DFT (r2SCAN) gives CaAgPb2O6 [Cmmm] a largest atomic moment of 0.31 μB, a magnetisation of 0.00 T, a size of the spin polarisation at Fermi level of 0.0 % and a lead of parallel spins over the best other order of -19.2 meV per magnetic atom.

r2SCAN+rVV10 predicts that RbCrCl3 [C2/m] has a largest atomic moment of 3.37 μB, a magnetisation of 0.00 T and a lead of parallel spins over the best other order of -51.9 meV per magnetic atom.

r2SCAN+rVV10 gives Lu2Cr4GaAl [#166] a largest atomic moment of 3.69 μB, a magnetisation of 0.00 T and a lead of parallel spins over the best other order of -633 meV per magnetic atom.

DFT (PBEsol) gives NaFe2As2 [I4/mmm] a largest atomic moment of 0.92 μB, a magnetisation of 0.00 T, a size of the spin polarisation at Fermi level of 0.0 % and a lead of parallel spins over the best other order of -17 meV per magnetic atom.

hybrid DFT (HSE06) gives Li5VO2F4 [#164] a largest atomic moment of 1.47 μB, a magnetisation of 0.00 T and a lead of parallel spins over the best other order of -76 meV per magnetic atom.

DFT (r2SCAN) gives PuMgRh2 [#225] a largest atomic moment of 4.46 μB and a size of the spin polarisation at Fermi level of 44 %.

DFT (r2SCAN) predicts that ZrCoSi [#62] (remark: the magnetic order is undecided) has a largest atomic moment of 0.84 μB, a magnetisation of 0.21 T, a size of the spin polarisation at Fermi level of 15 % and a lead of parallel spins over the best other order of 1 meV per magnetic atom.

r2SCAN+rVV10 gives 1T-LiTiS2 (remark: the magnetic order is undecided) a largest atomic moment of 0.62 μB, a magnetisation of 0.15 T, a size of the spin polarisation at Fermi level of 27 % and a lead of parallel spins over the best other order of 2 meV per magnetic atom.

DFT (r2SCAN) predicts that DyMoO4 [#88] (remark: 4f moments left out; the magnetic order is undecided) has a largest atomic moment of 0.45 μB, a magnetisation of 0.16 T and a lead of parallel spins over the best other order of -2 meV per magnetic atom.

r2SCAN+rVV10 gives Cr2S3 [#12] a largest atomic moment of 2.77 μB, a magnetisation of 0.00 T and a lead of parallel spins over the best other order of -25 meV per magnetic atom. As measured, Cr2S3 (β, R-3) has an ordered moment of 1.82 μB (for Cr, 4.2 K, Cr III site).

DFT (r2SCAN) gives Hf2AuBe2 [#139] (remark: the magnetic order is undecided) a largest atomic moment of 0.46 μB, a magnetisation of 0.28 T, a size of the spin polarisation at Fermi level of 13 % and a lead of parallel spins over the best other order of 0.0 meV per magnetic atom.

r2SCAN+U gives Li3FeO4 [#65] a largest atomic moment of 2.53 μB, a magnetisation of 0.00 T, a size of the spin polarisation at Fermi level of 0.0 % and a lead of parallel spins over the best other order of -5 meV per magnetic atom.

DFT (r2SCAN) predicts that CeFeSi2 [P21/m] has a largest atomic moment of 1.34 μB, a magnetisation of 0.00 T, a size of the spin polarisation at Fermi level of 0.0 % and a lead of parallel spins over the best other order of -169.6 meV per magnetic atom.

r2SCAN+D4 gives HgUO3 [#221] a largest atomic moment of 0.60 μB, a magnetisation of 0.04 T, a size of the spin polarisation at Fermi level of 35 % and a lead of parallel spins over the best other order of 10 meV per magnetic atom.

DFT (r2SCAN) gives NiPS4 [P-1] a largest atomic moment of 0.76 μB and a magnetisation of 0.00 T.

DFT (r2SCAN) predicts that BaLaFeO4 [#107] has a largest atomic moment of 3.69 μB, a magnetisation of 0.00 T and a lead of parallel spins over the best other order of -210 meV per magnetic atom.